Simulation summary

crystal  symmetry  case  method  calculated band gap [eV]
cubic Sc3BSn  Pm-3m, cubic  using the Sc3BPb cell parameters  hybrid DFT (HSE06)  0.00